DFT results

Cu2MgO2 (I41/amd) by derived from VASP (r2SCAN) and from the RPA on formation and cohesion (on r2SCAN's orbitals) → discrepancy in energy of formation between the random-phase approximation and the exchange-correlation functional 0.06 eV per atom
PdCu3Au4 (P4/mmm) by derived from our DFT code (r2SCAN) and from the RPA on formation and cohesion (on r2SCAN's orbitals) → discrepancy in energy of formation between the random-phase approximation and the exchange-correlation functional 0.02 eV per atom
Li6PdZn2 (R-3m) by derived from VASP (r2SCAN) and from the RPA on formation and cohesion (on r2SCAN's orbitals) → discrepancy in energy of formation between the random-phase approximation and the exchange-correlation functional 0.022 eV per atom
Sc4SiS3 (I4/mmm) by derived from ABINIT (r2SCAN) and from the RPA on formation and cohesion (on r2SCAN's orbitals) → discrepancy in energy of formation between the random-phase approximation and the exchange-correlation functional 0.072 eV per atom
VCoSi (Pnma) by derived from our DFT code (r2SCAN) and from the RPA on formation and cohesion (on r2SCAN's orbitals) → discrepancy in energy of formation between the random-phase approximation and the exchange-correlation functional 0.051 eV per atom
V5SiB2 (I4/mcm) by derived from our DFT code (r2SCAN) and from the RPA on formation and cohesion (on r2SCAN's orbitals) → discrepancy in energy of formation between the random-phase approximation and the exchange-correlation functional 0.067 eV per atom
Ca2Ge (Pnma) by derived from our DFT code (r2SCAN) and from the RPA on formation and cohesion (on r2SCAN's orbitals) → discrepancy in energy of formation between the random-phase approximation and the exchange-correlation functional 0.084 eV per atom
Zr3Tc2Zn (P4/mmm) by derived from VASP (r2SCAN) and from the RPA on formation and cohesion (on r2SCAN's orbitals) → discrepancy in energy of formation between the random-phase approximation and the exchange-correlation functional 0.04 eV per atom
L12 TaIr3 (Pm-3m) by derived from VASP (r2SCAN) and from the RPA on formation and cohesion (on r2SCAN's orbitals) → discrepancy in energy of formation between the random-phase approximation and the exchange-correlation functional 0.025 eV per atom
cubic SrSi2 by derived from our DFT code (r2SCAN) and from the RPA on formation and cohesion (on r2SCAN's orbitals) → discrepancy in energy of formation between the random-phase approximation and the exchange-correlation functional 0.054 eV per atom
Ir3Si2 (P-3m1) by derived from our DFT code (r2SCAN) and from the RPA on formation and cohesion (on r2SCAN's orbitals) → discrepancy in energy of formation between the random-phase approximation and the exchange-correlation functional 0.10 eV per atom
K2NaSb (P63/mmc) by derived from VASP (r2SCAN) and from the RPA on formation and cohesion (on r2SCAN's orbitals) → discrepancy in energy of formation between the random-phase approximation and the exchange-correlation functional 0.032 eV per atom